When an In atom (bonded to 5 O; to 6 O without the defect; 3.71 Å from the defect) at an O vacancy (charge +2; the missing O was bonded to 2 In and 2 Zn; nearest metals In at 2.0 Å, Zn at 2.4 Å, In at 2.7 Å, Zn at 2.8 Å and In at 3.4 Å) in amorphous In-Ga-Zn-O (In:Ga:Zn = 4:1:1) is calculated with r2SCAN (remark: not checked against measurements; a learned potential made the glass; includes a lasting rearrangement of the glass; without the cell's charged background, about 0.2 eV higher per unit of positive charge; with the core hole its sign may differ), the initial-state In 1s binding-energy shift (relative to its element's mean in the defect-free film) is 0.05 eV and the initial-state In 1s binding-energy shift (relative to the same atom without the defect) is 0.57 eV. We ran r2SCAN on an In atom (neighbours O at 2.10, 2.16, 2.17 and 2.36 Å; H at 1.85 Å; nearest metal Zn at 2.96 Å; 1.85 Å from the defect) at an O vacancy holding one H (charge -1; as H on metal; the missing O was bonded to 3 In and 1 Zn; nearest metals In at 1.7 Å, In at 2.0 Å, In at 2.3 Å, In at 3.5 Å and In at 3.9 Å) in amorphous In-Ga-Zn-O (In:Ga:Zn = 10:1:1) (remark: not checked against measurements; a learned potential made the glass; it may ionize in a larger cell; metals trap two of the electrons, and in HSE06 such forms are almost never as stable as charge +1; without the cell's charged background, about 0.2 eV higher per unit of positive charge; with the core hole its sign may differ) and found that its initial-state In 1s binding-energy shift (relative to its element's mean in the defect-free film) is 0.40 eV and its initial-state In 1s binding-energy shift (relative to the same atom without the defect) is 0.47 eV. We ran r2SCAN on an In atom (bonded to 5 O; 2.44 Å from the defect) at an O vacancy (charge +2; the missing O was bonded to 1 In and 2 Ga; nearest metals Ga at 2.0 Å, In at 2.4 Å, Ga at 2.6 Å, Zn at 2.6 Å and In at 3.2 Å) in amorphous In-Ga-Zn-O (In:Ga:Zn = 1:2:1) (remark: not checked against measurements; a learned potential made the glass; includes a lasting rearrangement of the glass; without the cell's charged background, about 0.2 eV higher per unit of positive charge; with the core hole its sign may differ) and found that its initial-state In 1s binding-energy shift (relative to its element's mean in the defect-free film) is 0.47 eV and its initial-state In 1s binding-energy shift (relative to the same atom without the defect) is 0.07 eV. When an In atom (with a share of the trapped electrons; neighbours O at 2.12, 2.15, 2.26 and 2.29 Å; nearest metal Zn at 2.99 Å; 2.86 Å from the defect) at interstitial H (charge -1; as a hydroxyl; nearest metals Zn at 2.6 Å, Zn at 2.7 Å, In at 2.7 Å, In at 2.9 Å and Zn at 3.4 Å) in InGaZnO4 (amorphous) is calculated with r2SCAN (remark: not checked against measurements; a learned potential made the glass; it may ionize in a larger cell; metals trap two of the electrons, and in HSE06 such forms are almost never as stable as charge +1; without the cell's charged background, about 0.2 eV higher per unit of positive charge; with the core hole its sign may differ), the initial-state In 1s binding-energy shift (relative to its element's mean in the defect-free film) is 0.12 eV and the initial-state In 1s binding-energy shift (relative to the same atom without the defect) is -0.39 eV. When an In atom (bonded to 6 O; 3.35 Å from the defect) at interstitial H (charge +1; as a hydroxyl; nearest metals In at 2.6 Å, Zn at 2.6 Å, In at 2.6 Å, In at 2.6 Å and In at 2.7 Å) in amorphous In-Ga-Zn oxide (In:Ga:Zn = 5:1:3) is calculated with r2SCAN (remark: not checked against measurements; a learned potential made the glass; without the cell's charged background, about 0.2 eV higher per unit of positive charge; with the core hole its sign may differ), the initial-state In 1s binding-energy shift (relative to its element's mean in the defect-free film) is 0.37 eV and the initial-state In 1s binding-energy shift (relative to the same atom without the defect) is 0.10 eV. We ran r2SCAN on an In atom (bonded to 4 O; 3.44 Å from the defect) at an O vacancy holding one H (charge -1; as H on metal; the missing O was bonded to 3 In and 1 Zn; nearest metals Zn at 1.8 Å, In at 2.2 Å, In at 2.7 Å, In at 2.8 Å and In at 3.4 Å) in amorphous In-Ga-Zn oxide (In:Ga:Zn = 2:1:1) (remark: not checked against measurements; a learned potential made the glass; it may ionize in a larger cell; metals trap two of the electrons, and in HSE06 such forms are almost never as stable as charge +1; without the cell's charged background, about 0.2 eV higher per unit of positive charge; with the core hole its sign may differ) and found that its initial-state In 1s binding-energy shift (relative to its element's mean in the defect-free film) is 0.73 eV and its initial-state In 1s binding-energy shift (relative to the same atom without the defect) is 0.28 eV. When an In atom (bonded to 5 O; to 6 O without the defect; 2.33 Å from the defect) at an O vacancy (charge +2; the missing O was bonded to 2 In and 1 Zn; nearest metals In at 2.1 Å, Zn at 2.2 Å, In at 2.3 Å, Zn at 2.9 Å and In at 2.9 Å) in In-Zn-O in the amorphous phase (In:Zn at. ratio 1:1) is calculated with r2SCAN (remark: not checked against measurements; a learned potential made the glass; without the cell's charged background, about 0.2 eV higher per unit of positive charge; with the core hole its sign may differ), the initial-state In 1s binding-energy shift (relative to its element's mean in the defect-free film) is 0.29 eV and the initial-state In 1s binding-energy shift (relative to the same atom without the defect) is 0.48 eV. We ran r2SCAN on an In atom (neighbours O at 2.03, 2.17, 2.17, 2.22, 2.24 and 2.39 Å; nearest metal Zn at 2.89 Å) in amorphous In-Ga-Zn-O (In:Ga:Zn = 2:1:3) (melt-quench model no. 2, without defects) (remark: not checked against measurements; a learned potential made the glass) and found that its initial-state In 1s binding-energy shift (relative to its element's mean in the defect-free film) is 0.27 eV. When an In atom (with a share of the trapped electrons; neighbours O at 2.16, 2.16 and 2.28 Å; nearest metal Zn at 2.73 Å; 3.01 Å from the defect) at interstitial H (charge -1; as a hydroxyl; nearest metals In at 2.6 Å, Zn at 2.7 Å, In at 2.8 Å, Zn at 2.8 Å and Zn at 2.9 Å) in In-Zn-O in the amorphous phase (In:Zn at. ratio 1:2) is calculated with r2SCAN (remark: not checked against measurements; a learned potential made the glass; metals trap two of the electrons, and in HSE06 such forms are almost never as stable as charge +1; includes a lasting rearrangement of the glass; without the cell's charged background, about 0.2 eV higher per unit of positive charge; with the core hole its sign may differ), the initial-state In 1s binding-energy shift (relative to its element's mean in the defect-free film) is 0.82 eV and the initial-state In 1s binding-energy shift (relative to the same atom without the defect) is 0.67 eV. We ran r2SCAN on an In atom (bonded to 5 O; 3.29 Å from the defect) at interstitial H (charge -1; as H on metal; nearest metals Ga at 1.6 Å, Ga at 2.1 Å, Zn at 2.9 Å, Ga at 3.2 Å and Ga at 3.2 Å) in amorphous In-Ga-Zn-O (In:Ga:Zn = 2:1:2) (remark: not checked against measurements; a learned potential made the glass; usually not the lowest form at this charge; without the cell's charged background, about 0.2 eV higher per unit of positive charge; with the core hole its sign may differ) and found that its initial-state In 1s binding-energy shift (relative to its element's mean in the defect-free film) is 0.09 eV and its initial-state In 1s binding-energy shift (relative to the same atom without the defect) is 0.09 eV. We ran r2SCAN on an In atom (bonded to 6 O; 2.62 Å from the defect) at interstitial H (charge +1; as a hydroxyl; nearest metals Zn at 2.3 Å, Zn at 2.5 Å, Zn at 2.5 Å, In at 2.6 Å and In at 2.7 Å) in amorphous In-Ga-Zn-O (In:Ga:Zn = 3:1:2) (remark: not checked against measurements; a learned potential made the glass; without the cell's charged background, about 0.2 eV higher per unit of positive charge; with the core hole its sign may differ) and found that its initial-state In 1s binding-energy shift (relative to its element's mean in the defect-free film) is 0.20 eV and its initial-state In 1s binding-energy shift (relative to the same atom without the defect) is 0.18 eV. When an In atom (bonded to 5 O; to 6 O without the defect; 3.50 Å from the defect) at an O vacancy (charge 0; the missing O was bonded to 2 In and 2 Zn; nearest metals Zn at 1.7 Å, In at 1.8 Å, In at 2.5 Å, Zn at 2.6 Å and Zn at 3.5 Å) in amorphous In-Ga-Zn-O (In:Ga:Zn = 1:1:2) is calculated with r2SCAN (remark: not checked against measurements; a learned potential made the glass; with the core hole its sign may differ), the initial-state In 1s binding-energy shift (relative to its element's mean in the defect-free film) is 0.38 eV and the initial-state In 1s binding-energy shift (relative to the same atom without the defect) is 0.39 eV. We ran r2SCAN on an In atom (bonded to 6 O; 3.21 Å from the defect) at an O vacancy (charge +2; the missing O was bonded to 1 In and 2 Ga; nearest metals Ga at 2.0 Å, Ga at 2.1 Å, In at 2.2 Å, Ga at 3.2 Å and In at 3.2 Å) in amorphous In-Ga oxide (In:Ga = 3:1) (remark: not checked against measurements; a learned potential made the glass; without the cell's charged background, about 0.2 eV higher per unit of positive charge; with the core hole its sign may differ) and found that its initial-state In 1s binding-energy shift (relative to its element's mean in the defect-free film) is 0.46 eV and its initial-state In 1s binding-energy shift (relative to the same atom without the defect) is 0.20 eV. We ran r2SCAN on an In atom (bonded to 5 O; 3.96 Å from the defect) at an O vacancy holding two H (charge +2; as one H on metal and a hydroxyl; the missing O was bonded to 3 Ga; nearest metals Ga at 2.0 Å, Ga at 2.2 Å, Ga at 2.6 Å, Ga at 3.2 Å and Ga at 3.4 Å) in In-Ga-O in the amorphous phase (In:Ga at. ratio 1:5) (remark: not checked against measurements; a learned potential made the glass; without the cell's charged background, about 0.2 eV higher per unit of positive charge; with the core hole its sign may differ) and found that its initial-state In 1s binding-energy shift (relative to its element's mean in the defect-free film) is 0.22 eV and its initial-state In 1s binding-energy shift (relative to the same atom without the defect) is 0.21 eV. We ran r2SCAN on an In atom (bonded to 6 O; 3.77 Å from the defect) at an O vacancy (charge +2; the missing O was bonded to 4 In; nearest metals In at 2.3 Å, In at 2.5 Å, In at 2.6 Å, In at 2.7 Å and Zn at 3.2 Å) in In-Zn-O in the amorphous phase (In:Zn at. ratio 5:1) (remark: not checked against measurements; a learned potential made the glass; without the cell's charged background, about 0.2 eV higher per unit of positive charge; with the core hole its sign may differ) and found that its initial-state In 1s binding-energy shift (relative to its element's mean in the defect-free film) is -0.11 eV and its initial-state In 1s binding-energy shift (relative to the same atom without the defect) is 0.04 eV. When an In atom (bonded to 6 O; 3.86 Å from the defect) at an O vacancy holding one H (charge +1; as H on metal; the missing O was bonded to 1 In, 1 Ga and 1 Zn; nearest metals Ga at 1.9 Å, Zn at 2.3 Å, In at 2.6 Å, Zn at 3.0 Å and In at 3.5 Å) in amorphous In-Ga-Zn-O (In:Ga:Zn = 4:2:3) is calculated with r2SCAN (remark: not checked against measurements; a learned potential made the glass; without the cell's charged background, about 0.2 eV higher per unit of positive charge; with the core hole its sign may differ), the initial-state In 1s binding-energy shift (relative to its element's mean in the defect-free film) is -0.15 eV and the initial-state In 1s binding-energy shift (relative to the same atom without the defect) is 0.08 eV. We ran r2SCAN on an In atom (bonded to 5 O; to 6 O without the defect; 3.72 Å from the defect) at an O vacancy (charge +2; the missing O was bonded to 4 In; nearest metals In at 2.0 Å, In at 2.2 Å, In at 2.5 Å, Ga at 3.2 Å and In at 3.5 Å) in In-Ga-O in the amorphous phase (In:Ga at. ratio 1:2) (remark: not checked against measurements; a learned potential made the glass; includes a lasting rearrangement of the glass; without the cell's charged background, about 0.2 eV higher per unit of positive charge; with the core hole its sign may differ) and found that its initial-state In 1s binding-energy shift (relative to its element's mean in the defect-free film) is 0.26 eV and its initial-state In 1s binding-energy shift (relative to the same atom without the defect) is -0.04 eV. We ran r2SCAN on an In atom (with a share of the trapped electrons; neighbours O at 2.22, 2.27, 2.31 and 2.62 Å; nearest metal Zn at 2.91 Å; 2.6 Å from the defect) at an O vacancy holding one H (charge -1; as H on metal; the missing O was bonded to 4 In; nearest metals In at 1.7 Å, In at 2.2 Å, In at 2.3 Å, In at 2.6 Å and In at 3.7 Å) in amorphous In-Ga-Zn-O (In:Ga:Zn = 5:1:6) (remark: not checked against measurements; a learned potential made the glass; it may ionize in a larger cell; metals trap two of the electrons, and in HSE06 such forms are almost never as stable as charge +1; without the cell's charged background, about 0.2 eV higher per unit of positive charge; with the core hole its sign may differ) and found that its initial-state In 1s binding-energy shift (relative to its element's mean in the defect-free film) is 0.37 eV and its initial-state In 1s binding-energy shift (relative to the same atom without the defect) is -0.08 eV. When an In atom (bonded to 5 O; 3.06 Å from the defect) at interstitial H (charge -1; as a hydroxyl; nearest metals Ga at 2.4 Å, In at 2.8 Å, In at 2.9 Å, In at 3.1 Å and Ga at 3.1 Å) in amorphous In-Ga-Zn-O (In:Ga:Zn = 3:2:1) is calculated with r2SCAN (remark: not checked against measurements; a learned potential made the glass; metals trap two of the electrons, and in HSE06 such forms are almost never as stable as charge +1; includes a lasting rearrangement of the glass; without the cell's charged background, about 0.2 eV higher per unit of positive charge; with the core hole its sign may differ), the initial-state In 1s binding-energy shift (relative to its element's mean in the defect-free film) is 0.14 eV and the initial-state In 1s binding-energy shift (relative to the same atom without the defect) is 0.12 eV. When an In atom (with a share of the trapped electrons; neighbours O at 2.14 and 2.43 Å; nearest metal Ga at 3.01 Å; 2.57 Å from the defect) at interstitial H (charge -1; as a hydroxyl; nearest metals Ga at 2.4 Å, Ga at 2.4 Å, In at 2.6 Å, In at 2.6 Å and Ga at 3.0 Å) in amorphous In-Ga-Zn-O (In:Ga:Zn = 1:3:2) is calculated with r2SCAN (remark: not checked against measurements; a learned potential made the glass; it may ionize in a larger cell; metals trap two of the electrons, and in HSE06 such forms are almost never as stable as charge +1; without the cell's charged background, about 0.2 eV higher per unit of positive charge; with the core hole its sign may differ), the initial-state In 1s binding-energy shift (relative to its element's mean in the defect-free film) is 0.03 eV and the initial-state In 1s binding-energy shift (relative to the same atom without the defect) is -0.60 eV. We ran r2SCAN on an In atom (bonded to 6 O; 3.75 Å from the defect) at interstitial H (charge +1; as a hydroxyl; nearest metals Ga at 2.4 Å, Zn at 2.8 Å, In at 2.8 Å, In at 3.4 Å and In at 3.5 Å) in amorphous In-Ga-Zn-O (In:Ga:Zn = 2:3:1) (remark: not checked against measurements; a learned potential made the glass; without the cell's charged background, about 0.2 eV higher per unit of positive charge; with the core hole its sign may differ) and found that its initial-state In 1s binding-energy shift (relative to its element's mean in the defect-free film) is 0.41 eV and its initial-state In 1s binding-energy shift (relative to the same atom without the defect) is 0.06 eV. When an In atom (bonded to 5 O and 1 H; to 6 O without the defect; 2.17 Å from the defect) at an O vacancy holding two H (charge 0; as two H on metals; the missing O was bonded to 3 In and 1 Ga; nearest metals Ga at 1.9 Å, In at 2.2 Å, In at 2.3 Å, In at 2.5 Å and In at 3.4 Å) in In-Ga-O in the amorphous phase (In:Ga at. ratio 2:1) is calculated with r2SCAN (remark: not checked against measurements; a learned potential made the glass; with the core hole its sign may differ), the initial-state In 1s binding-energy shift (relative to its element's mean in the defect-free film) is 0.12 eV and the initial-state In 1s binding-energy shift (relative to the same atom without the defect) is -0.10 eV. When an In atom (bonded to 6 O; 3.99 Å from the defect) at an O vacancy holding one H (charge +1; as H on metal; the missing O was bonded to 4 In; nearest metals In at 1.8 Å, In at 2.6 Å, In at 2.6 Å, In at 3.6 Å and In at 3.6 Å) in amorphous In2O3 is calculated with r2SCAN (remark: not checked against measurements; a learned potential made the glass; includes a lasting rearrangement of the glass; without the cell's charged background, about 0.2 eV higher per unit of positive charge; with the core hole its sign may differ), the initial-state In 1s binding-energy shift (relative to its element's mean in the defect-free film) is -0.24 eV and the initial-state In 1s binding-energy shift (relative to the same atom without the defect) is -0.13 eV. When an In atom (bonded to 5 O; 3.25 Å from the defect) at interstitial H (charge -1; as H on metal; nearest metals In at 1.8 Å, Ga at 1.9 Å, In at 2.8 Å, In at 3.0 Å and In at 3.2 Å) in amorphous In-Ga-Zn-O (In:Ga:Zn = 3:1:1) is calculated with r2SCAN (remark: not checked against measurements; a learned potential made the glass; usually not the lowest form at this charge; without the cell's charged background, about 0.2 eV higher per unit of positive charge; with the core hole its sign may differ), the initial-state In 1s binding-energy shift (relative to its element's mean in the defect-free film) is -0.24 eV and the initial-state In 1s binding-energy shift (relative to the same atom without the defect) is 0.01 eV.